DFT results

## Ga2Al4AsSb5 [P3m1]
DFT-r2SCAN results
remark: without LO-TO splitting
highest zone-center phonon frequency: 356 cm-1

## tetragonal Ag$_2$CdS$_4$Si [I$\bar{4}$2m]
r2SCAN+D3(BJ)-ATM+SOC results
formation energy: -0.6 eV/atom